Computed values

| Compound | Space group | System | Method | Result |
|---|---|---|---|---|
| Fe₅Co₃ | Cmmm, orthorhombic | ε_biax = +1.5% in the (001) plane | PBE | maximum distance from Fe to its first-shell neighbors 2.502 Å; out-of-plane strain normal to (001) -1.051 % |
| MgFeCr₄O₈ | Imm2, orthorhombic | under uniaxial strain of +1.5% in the [100] direction | PBE | maximum distance from Fe to its first-shell neighbors 1.994 Å; ⟨ε⊥⟩ -0.522 % |